Computed values

HgCdTe2 [P-4m2] by r2SCAN+D3(BJ) (remark: doubtful: it includes the strain energy of another functional's geometry) => mixing energy relative to CdTe and HgTe in the F-43m structure 4.931 meV per atom